| formula | symmetry | system | theory | remark | result |
|---|---|---|---|---|---|
| (001) Mo2Fe surface | Fmmm, orthorhombic | t_film = 19.3 Å | GGA-PBE | - | spin polarisation near the Fermi level 0.14 % |
| (11-20) ZnHgTe2 surface | R3m, rhombohedral | t_film = 4.5 Å | r²SCAN+rVV10 | - | ionization energy 5.42 eV |
| (001) ReCoSi2 surface | P21, monoclinic | t_film = 4.7 Å | MACE-MPA-0 (machine-learned potential) | - | surface energy 2.44 J/m2 |
| NiZnAl4 | I422, tetragonal | - | GGA-PBEsol | - | volume 14.6 Å³/atom |
| Sn3Se2S4 | P-1, triclinic | two-dimensional structure, number of layers: 1 | PBE+D3(BJ) | - | cleavage energy 0.33 J/m2 |
| Ag2CuSn | Pmm2 | - | PW91 | doubtful: it includes the strain energy of another functional's geometry | energy of formation 0.07 eV/atom |
| ZrSSe | P3m1 | sheet, 4 layers | PBE+D3(BJ) | doubtful | electron affinity 5.32 eV |
| B3N2P | Cm, monoclinic | neutral boron antisite on the phosphorus site (site 2 of 2), 36-atom simulation cell, with respect to the elemental phases | PBE+D3(BJ) | doubtful: it includes the strain energy of another functional's geometry | defect formation energy 0.20 eV |
| (11-20) RbKH2 surface | R-3m, rhombohedral | t_film = 8.3 Å | GGA-PBE | - | surface energy 0.26 J/m2 |
| ScInO3 | R32 | neutral Sc vacancy, 40-atom cell, from the pure elements | DFT-LDA | doubtful: it includes the strain energy of another functional's geometry | defect formation energy 14.33 eV |
| (100) TaSi2 surface | I4/mmm, tetragonal | t_film = 9.8 Å | GGA-PBEsol | - | density of states within about 0.2 eV of the Fermi level 0.635 states/eV per atom |
| (010) YScIn2N4 surface | Cm, monoclinic | t_film = 8.3 Å | SevenNet-0 (machine-learned potential) | - | surface energy 1.56 J/m2 |